{"formula": "Ar segregant at the Al-terminated Mo(110)/α-Al2O3(0001) coincidence interface", "case": "lowest-energy site, one solute atom per 0.77 nm², 11:4 surface unit cell match, twist angle 7.1°, Al2O3 strain 2.4% and -3.9%", "xc": "r²SCAN", "remark": "an idealized interface, with no sites tried inside the Al2O3; a lower, rearranged form isn't counted", "nearest Mo neighbor distance of the Ar solute [angstrom]": 2.41, "nearest O neighbor distance of the Ar solute [angstrom]": 2.46, "nearest Al neighbor distance of the Ar solute [angstrom]": 2.55, "net Bader charge of the Ar solute [e]": -0.18, "site volume of the Ar solute from Voronoi tessellation [Å³]": 16.2}